Simulation summary

Ba<sub>2</sub>SrWSe<sub>6</sub> (barium strontium tungsten selenide) in C2/m, monoclinic was studied in GW (G0W0 from r2SCAN) (remark: doubtful), where its computed smallest direct gap equals 0.720 eV.